BAl3N4 (Cm, #8) | DFT (r2SCAN) | calculated band gap: 4.55 eV
Pb5SSe2Te2 (R3m, #160) | DFT-PBE (remark: doubtful: it includes the strain energy of another functional's geometry) | ΔHf: -0.48 eV/atom